Compound, Space group, Case, Method, Remark, Result
4H-SiC, -, "substitutional Cr on the Si site (Cr_Si), 4H, Si(h) site, neutral charge state, 2 unpaired electrons, defect concentration 1×10²⁰ cm⁻³", r²SCAN + T-matrix and Boltzmann transport, this method missed its lab check; leaves out scattering by the defect's spin or reorientation, mean phonon-defect scattering rate from the force-constant change alone (2 THz) 0.068 ns⁻¹; mean phonon-defect scattering rate from the force-constant change alone (3 THz) 0.34 ns⁻¹; mean phonon-defect scattering rate from the force-constant change alone (4 THz) 1.1 ns⁻¹; mean phonon-defect scattering rate from the force-constant change alone (6 THz) 6.6 ns⁻¹; mean phonon-defect scattering rate from the force-constant change alone (8 THz) 49 ns⁻¹; mean phonon-defect scattering rate from the force-constant change alone (12 THz) 37 ns⁻¹
AlSb, F-43m, "Ge on Sb's site, charge -1, no free-carrier scattering, 1e20 defects/cm³", HSE06 (partly with r²SCAN force constants) + T-matrix and Boltzmann transport, the same calculation in r2SCAN missed its lab check on dopants that give free carriers; the defect's scattering is probably a little low, mean phonon-defect scattering rate from the force-constant change alone (0.5 THz) 0.00078 ns⁻¹; mean phonon-defect scattering rate from the force-constant change alone (1 THz) 0.021 ns⁻¹; mean phonon-defect scattering rate from the force-constant change alone (1.5 THz) 0.41 ns⁻¹; mean phonon-defect scattering rate from the force-constant change alone (2 THz) 2.8 ns⁻¹; mean phonon-defect scattering rate from the force-constant change alone (3 THz) 3.2 ns⁻¹
cubic AlP, -, "substitutional N on the P site (N_P), charge q = 0, n_def = 1×10²⁰ cm⁻³", HSE06 (partly with r²SCAN force constants) + T-matrix and Boltzmann transport, the same calculation in r2SCAN missed its lab check, mean phonon-defect scattering rate from the force-constant change alone (1 THz) 0.0098 ns⁻¹; mean phonon-defect scattering rate from the force-constant change alone (1.5 THz) 0.089 ns⁻¹; mean phonon-defect scattering rate from the force-constant change alone (2 THz) 0.51 ns⁻¹; mean phonon-defect scattering rate from the force-constant change alone (3 THz) 5.7 ns⁻¹; mean phonon-defect scattering rate from the force-constant change alone (4 THz) 29 ns⁻¹; mean phonon-defect scattering rate from the force-constant change alone (6 THz) 120 ns⁻¹
zinc-blende GaP, F-43m, "substitutional W on the Ga site (W_Ga), charge state +1, 2 unpaired electrons, free-carrier scattering neglected, defect concentration 1 × 10²⁰ cm⁻³", r²SCAN + T-matrix and Boltzmann transport, this method missed its lab check on dopants that give free carriers; the defect's scattering is probably a little low; leaves out scattering by the defect's spin or reorientation, mean phonon-defect scattering rate from the force-constant change alone (0.5 THz) 0.0046 ns⁻¹; mean phonon-defect scattering rate from the force-constant change alone (1 THz) 0.086 ns⁻¹; mean phonon-defect scattering rate from the force-constant change alone (1.5 THz) 0.58 ns⁻¹; mean phonon-defect scattering rate from the force-constant change alone (2 THz) 2.7 ns⁻¹; mean phonon-defect scattering rate from the force-constant change alone (3 THz) 22 ns⁻¹
wurtzite ZnO, P63mc, "Ti on Zn's site, charge +2, no free-carrier scattering, 1e20 defects/cm³", r²SCAN + T-matrix and Boltzmann transport, this method missed its lab check on dopants that give free carriers; the defect's scattering is probably a little low; the longest shear waves are probably too slow, mean phonon-defect scattering rate from the force-constant change alone (0.5 THz) 0.036 ns⁻¹; mean phonon-defect scattering rate from the force-constant change alone (1 THz) 0.35 ns⁻¹
beta-Si3N4, -, "Fe interstitial defect (Fe_i), charge state +1, 3 unpaired electrons, free-carrier scattering neglected, defect concentration 1 × 10²⁰ cm⁻³", PBEsol (partly with r²SCAN force constants) + T-matrix and Boltzmann transport, the same calculation in r2SCAN missed its lab check on dopants that give free carriers; the defect's scattering is probably a little low; leaves out scattering by the defect's spin or reorientation; this method makes the pure crystal's conductivity far too high, mean phonon-defect scattering rate from the force-constant change alone (2 THz) 0.16 ns⁻¹; mean phonon-defect scattering rate from the force-constant change alone (3 THz) 1.2 ns⁻¹; mean phonon-defect scattering rate from the force-constant change alone (4 THz) 1.6 ns⁻¹; mean phonon-defect scattering rate from the force-constant change alone (6 THz) 14 ns⁻¹; mean phonon-defect scattering rate from the force-constant change alone (8 THz) 34 ns⁻¹; mean phonon-defect scattering rate from the force-constant change alone (12 THz) 35 ns⁻¹
α-Al2O3, R-3c, "substitutional Sn on the Al site (Sn_Al), charge state +1, free-carrier scattering neglected, defect concentration 1 × 10²⁰ cm⁻³", r²SCAN + T-matrix and Boltzmann transport, this method missed its lab check on dopants that give free carriers; the defect's scattering is probably a little low, mean phonon-defect scattering rate from the force-constant change alone (2 THz) 0.11 ns⁻¹; mean phonon-defect scattering rate from the force-constant change alone (3 THz) 0.65 ns⁻¹; mean phonon-defect scattering rate from the force-constant change alone (4 THz) 2.3 ns⁻¹; mean phonon-defect scattering rate from the force-constant change alone (6 THz) 16 ns⁻¹; mean phonon-defect scattering rate from the force-constant change alone (8 THz) 54 ns⁻¹; mean phonon-defect scattering rate from the force-constant change alone (12 THz) 100 ns⁻¹
bixbyite In2O3, Ia-3, "Zn on In's site, C2-symmetric In site, charge -1, no free-carrier scattering, 1e20 defects/cm³", r²SCAN + T-matrix and Boltzmann transport, this method missed its lab check on dopants that give free carriers; the defect's scattering is probably a little low, mean phonon-defect scattering rate from the force-constant change alone (0.5 THz) 0.015 ns⁻¹; mean phonon-defect scattering rate from the force-constant change alone (1 THz) 0.23 ns⁻¹; mean phonon-defect scattering rate from the force-constant change alone (1.5 THz) 1.3 ns⁻¹; mean phonon-defect scattering rate from the force-constant change alone (2 THz) 5.2 ns⁻¹; mean phonon-defect scattering rate from the force-constant change alone (3 THz) 43 ns⁻¹; mean phonon-defect scattering rate from the force-constant change alone (4 THz) 56 ns⁻¹
cubic BN, -, "Ni interstitial defect (Ni_i), charge state +2, 2 unpaired electrons, free-carrier scattering neglected, defect concentration 1 × 10²⁰ cm⁻³", HSE06 (partly with r²SCAN force constants) + T-matrix and Boltzmann transport, the same calculation in r2SCAN missed its lab check on dopants that give free carriers; the defect's scattering is probably a little low; leaves out scattering by the defect's spin or reorientation, mean phonon-defect scattering rate from the force-constant change alone (3 THz) 1.1 ns⁻¹; mean phonon-defect scattering rate from the force-constant change alone (4 THz) 3.8 ns⁻¹; mean phonon-defect scattering rate from the force-constant change alone (6 THz) 27 ns⁻¹; mean phonon-defect scattering rate from the force-constant change alone (8 THz) 200 ns⁻¹; mean phonon-defect scattering rate from the force-constant change alone (12 THz) 260 ns⁻¹; mean phonon-defect scattering rate from the force-constant change alone (16 THz) 180 ns⁻¹
zinc-blende GaAs, F-43m, "Al on Ga's site, neutral, 1e20 defects/cm³", r²SCAN + T-matrix and Boltzmann transport, this method missed its lab check, mean phonon-defect scattering rate from the force-constant change alone (0.5 THz) 0.00014 ns⁻¹; mean phonon-defect scattering rate from the force-constant change alone (1 THz) 0.0037 ns⁻¹; mean phonon-defect scattering rate from the force-constant change alone (1.5 THz) 0.033 ns⁻¹; mean phonon-defect scattering rate from the force-constant change alone (2 THz) 0.41 ns⁻¹; mean phonon-defect scattering rate from the force-constant change alone (3 THz) 1.4 ns⁻¹; mean phonon-defect scattering rate from the force-constant change alone (4 THz) 0.065 ns⁻¹
diamond cubic Si, -, "H interstitial defect (H_i), charge state +1, free-carrier scattering neglected, defect concentration 1 × 10²⁰ cm⁻³", r²SCAN + T-matrix and Boltzmann transport, "this method missed its lab check on dopants that give free carriers; rough, as an atom is too loosely held to be harmonic", mean phonon-defect scattering rate from the force-constant change alone (1 THz) 0.0072 ns⁻¹; mean phonon-defect scattering rate from the force-constant change alone (1.5 THz) 0.042 ns⁻¹; mean phonon-defect scattering rate from the force-constant change alone (2 THz) 0.22 ns⁻¹; mean phonon-defect scattering rate from the force-constant change alone (3 THz) 77 ns⁻¹; mean phonon-defect scattering rate from the force-constant change alone (4 THz) 73 ns⁻¹; mean phonon-defect scattering rate from the force-constant change alone (6 THz) 18 ns⁻¹
alpha-Ga2O3, R-3c, "Si on Ga's site, charge +1, no free-carrier scattering, 1e20 defects/cm³", PBEsol (partly with r²SCAN force constants) + T-matrix and Boltzmann transport, the same calculation in r2SCAN missed its lab check on dopants that give free carriers; the defect's scattering is probably a little low, mean phonon-defect scattering rate from the force-constant change alone (1.5 THz) 0.29 ns⁻¹; mean phonon-defect scattering rate from the force-constant change alone (2 THz) 1.4 ns⁻¹; mean phonon-defect scattering rate from the force-constant change alone (3 THz) 24 ns⁻¹; mean phonon-defect scattering rate from the force-constant change alone (4 THz) 41 ns⁻¹; mean phonon-defect scattering rate from the force-constant change alone (6 THz) 27 ns⁻¹; mean phonon-defect scattering rate from the force-constant change alone (8 THz) 60 ns⁻¹
cubic diamond (C), -, "substitutional Mo dopant (Mo_C), net charge +1, 1 unpaired e⁻, 1E20 defects/cc, free-carrier scattering omitted", r²SCAN + T-matrix and Boltzmann transport, "this method missed its lab check on dopants that give free carriers; leaves out scattering by the defect's spin or reorientation; rough, as its electronic state depends on the k-points", mean phonon-defect scattering rate from the force-constant change alone (4 THz) 6.5 ns⁻¹; mean phonon-defect scattering rate from the force-constant change alone (6 THz) 140 ns⁻¹; mean phonon-defect scattering rate from the force-constant change alone (8 THz) 280 ns⁻¹; mean phonon-defect scattering rate from the force-constant change alone (12 THz) 210 ns⁻¹; mean phonon-defect scattering rate from the force-constant change alone (16 THz) 220 ns⁻¹; mean phonon-defect scattering rate from the force-constant change alone (24 THz) 130 ns⁻¹
zinc-blende GeSi, F-43m, "Al on Ge's site, ordered model, charge -1, no free-carrier scattering, 1e20 defects/cm³", PBEsol (partly with r²SCAN force constants) + T-matrix and Boltzmann transport, "the same calculation in r2SCAN missed its lab check on dopants that give free carriers; the real, disordered material conducts heat much less well", mean phonon-defect scattering rate from the force-constant change alone (0.5 THz) 0.0043 ns⁻¹; mean phonon-defect scattering rate from the force-constant change alone (1 THz) 0.070 ns⁻¹; mean phonon-defect scattering rate from the force-constant change alone (1.5 THz) 0.42 ns⁻¹; mean phonon-defect scattering rate from the force-constant change alone (2 THz) 3.4 ns⁻¹; mean phonon-defect scattering rate from the force-constant change alone (3 THz) 33 ns⁻¹; mean phonon-defect scattering rate from the force-constant change alone (4 THz) 24 ns⁻¹
alpha-GaN, -, "substitutional Se on the N site (Se_N), charge state +1, free-carrier scattering neglected, defect concentration 1 × 10²⁰ cm⁻³", PBEsol (partly with r²SCAN force constants) + T-matrix and Boltzmann transport, the same calculation in r2SCAN missed its lab check on dopants that give free carriers; the defect's scattering is probably a little low, mean phonon-defect scattering rate from the force-constant change alone (1 THz) 0.031 ns⁻¹; mean phonon-defect scattering rate from the force-constant change alone (1.5 THz) 0.18 ns⁻¹; mean phonon-defect scattering rate from the force-constant change alone (2 THz) 0.75 ns⁻¹; mean phonon-defect scattering rate from the force-constant change alone (3 THz) 12 ns⁻¹; mean phonon-defect scattering rate from the force-constant change alone (4 THz) 79 ns⁻¹; mean phonon-defect scattering rate from the force-constant change alone (6 THz) 47 ns⁻¹
ZnInGaO4, R3m, "substitutional Fe on the Ga site (Fe_Ga), ordered configuration, charge state 0, spin S = 5/2, n_def = 1 × 10²⁰ cm⁻³", r²SCAN + T-matrix and Boltzmann transport, "this method missed its lab check; leaves out scattering by the defect's spin or reorientation; the real, disordered material conducts heat much less well", mean phonon-defect scattering rate from the force-constant change alone (0.5 THz) 0.00081 ns⁻¹; mean phonon-defect scattering rate from the force-constant change alone (1 THz) 0.012 ns⁻¹; mean phonon-defect scattering rate from the force-constant change alone (1.5 THz) 0.053 ns⁻¹; mean phonon-defect scattering rate from the force-constant change alone (2 THz) 0.19 ns⁻¹; mean phonon-defect scattering rate from the force-constant change alone (3 THz) 2.1 ns⁻¹; mean phonon-defect scattering rate from the force-constant change alone (4 THz) 4.5 ns⁻¹
zinc-blende InAs, F-43m, "substitutional N on the As site (N_As), charge q = 0, n_def = 1×10²⁰ cm⁻³", PBEsol (partly with r²SCAN force constants) + T-matrix and Boltzmann transport, the same calculation in r2SCAN missed its lab check; the host's gap nearly or wholly closes in this functional, mean phonon-defect scattering rate from the force-constant change alone (0.5 THz) 0.016 ns⁻¹; mean phonon-defect scattering rate from the force-constant change alone (1 THz) 1.5 ns⁻¹; mean phonon-defect scattering rate from the force-constant change alone (1.5 THz) 43 ns⁻¹; mean phonon-defect scattering rate from the force-constant change alone (2 THz) 64 ns⁻¹
rock-salt MgO, -, "substitutional La on the Mg site (La_Mg), charge state +1, free-carrier scattering neglected, defect concentration 1 × 10²⁰ cm⁻³", HSE06 (partly with r²SCAN force constants) + T-matrix and Boltzmann transport, the same calculation in r2SCAN missed its lab check on dopants that give free carriers; the defect's scattering is probably a little low, mean phonon-defect scattering rate from the force-constant change alone (2 THz) 0.34 ns⁻¹; mean phonon-defect scattering rate from the force-constant change alone (3 THz) 2.4 ns⁻¹; mean phonon-defect scattering rate from the force-constant change alone (4 THz) 10 ns⁻¹; mean phonon-defect scattering rate from the force-constant change alone (6 THz) 140 ns⁻¹; mean phonon-defect scattering rate from the force-constant change alone (8 THz) 180 ns⁻¹; mean phonon-defect scattering rate from the force-constant change alone (12 THz) 240 ns⁻¹
GaSb-I, -, "substitutional Si on the Sb site (Si_Sb), charge state -1, free-carrier scattering neglected, defect concentration 1 × 10²⁰ cm⁻³", r²SCAN + T-matrix and Boltzmann transport, this method missed its lab check on dopants that give free carriers; the defect's scattering is probably a little low, mean phonon-defect scattering rate from the force-constant change alone (0.5 THz) 0.0023 ns⁻¹; mean phonon-defect scattering rate from the force-constant change alone (1 THz) 0.090 ns⁻¹; mean phonon-defect scattering rate from the force-constant change alone (1.5 THz) 2.8 ns⁻¹; mean phonon-defect scattering rate from the force-constant change alone (2 THz) 9.8 ns⁻¹; mean phonon-defect scattering rate from the force-constant change alone (3 THz) 0.36 ns⁻¹
monoclinic HfO2, P21/c, "Fe on Hf's site, charge -1, 5 unpaired electrons, no free-carrier scattering, 1e20 defects/cm³", HSE06 (partly with r²SCAN force constants) + T-matrix and Boltzmann transport, the same calculation in r2SCAN missed its lab check on dopants that give free carriers; the defect's scattering is probably a little low; leaves out scattering by the defect's spin or reorientation; the host's anharmonic force constants fit less well than usual, mean phonon-defect scattering rate from the force-constant change alone (1.5 THz) 8.0 ns⁻¹; mean phonon-defect scattering rate from the force-constant change alone (2 THz) 79 ns⁻¹; mean phonon-defect scattering rate from the force-constant change alone (3 THz) 66 ns⁻¹; mean phonon-defect scattering rate from the force-constant change alone (4 THz) 46 ns⁻¹; mean phonon-defect scattering rate from the force-constant change alone (6 THz) 55 ns⁻¹; mean phonon-defect scattering rate from the force-constant change alone (8 THz) 59 ns⁻¹
cubic InP, F-43m, "substitutional Nb on the In site (Nb_In), neutral defect with 2 unpaired electrons, concentration 1 × 10²⁰ cm⁻³", PBEsol (partly with r²SCAN force constants) + T-matrix and Boltzmann transport, "the same calculation in r2SCAN missed its lab check; leaves out scattering by the defect's spin or reorientation; from a small supercell, whose images affect the defect strongly", mean phonon-defect scattering rate from the force-constant change alone (0.5 THz) 0.024 ns⁻¹; mean phonon-defect scattering rate from the force-constant change alone (1 THz) 0.73 ns⁻¹; mean phonon-defect scattering rate from the force-constant change alone (1.5 THz) 12 ns⁻¹; mean phonon-defect scattering rate from the force-constant change alone (2 THz) 33 ns⁻¹; mean phonon-defect scattering rate from the force-constant change alone (3 THz) 1.1 ns⁻¹
zinc-blende BAs, -, "substitutional Ru on the B site (Ru_B), charge state +1, free-carrier scattering neglected, defect concentration 1 × 10²⁰ cm⁻³", PBEsol (partly with r²SCAN force constants) + T-matrix and Boltzmann transport, "the same calculation in r2SCAN missed its lab check on dopants that give free carriers; from a small supercell, whose images affect the defect strongly", mean phonon-defect scattering rate from the force-constant change alone (1.5 THz) 0.17 ns⁻¹; mean phonon-defect scattering rate from the force-constant change alone (2 THz) 0.57 ns⁻¹; mean phonon-defect scattering rate from the force-constant change alone (3 THz) 6.1 ns⁻¹; mean phonon-defect scattering rate from the force-constant change alone (4 THz) 100 ns⁻¹; mean phonon-defect scattering rate from the force-constant change alone (6 THz) 48 ns⁻¹; mean phonon-defect scattering rate from the force-constant change alone (8 THz) 23 ns⁻¹
rutile GeO2, P42/mnm, "N on O's site, charge -1, no free-carrier scattering, 1e20 defects/cm³", r²SCAN + T-matrix and Boltzmann transport, this method missed its lab check on dopants that give free carriers; the defect's scattering is probably a little low, mean phonon-defect scattering rate from the force-constant change alone (1.5 THz) 0.028 ns⁻¹; mean phonon-defect scattering rate from the force-constant change alone (2 THz) 0.089 ns⁻¹; mean phonon-defect scattering rate from the force-constant change alone (3 THz) 0.64 ns⁻¹; mean phonon-defect scattering rate from the force-constant change alone (4 THz) 3.8 ns⁻¹; mean phonon-defect scattering rate from the force-constant change alone (6 THz) 24 ns⁻¹; mean phonon-defect scattering rate from the force-constant change alone (8 THz) 24 ns⁻¹
c-BP, -, "substitutional F on the P site (F_P), charge state +1, 1 unpaired electron, off-center F, free-carrier scattering neglected, defect concentration 1×10²⁰ cm⁻³", PBEsol (partly with r²SCAN force constants) + T-matrix and Boltzmann transport, "the same calculation in r2SCAN missed its lab check on dopants that give free carriers; leaves out scattering by the defect's spin or reorientation; from a small supercell, whose images affect the defect strongly", mean phonon-defect scattering rate from the force-constant change alone (1.5 THz) 0.44 ns⁻¹; mean phonon-defect scattering rate from the force-constant change alone (2 THz) 1.7 ns⁻¹; mean phonon-defect scattering rate from the force-constant change alone (3 THz) 54 ns⁻¹; mean phonon-defect scattering rate from the force-constant change alone (4 THz) 88 ns⁻¹; mean phonon-defect scattering rate from the force-constant change alone (6 THz) 150 ns⁻¹; mean phonon-defect scattering rate from the force-constant change alone (8 THz) 150 ns⁻¹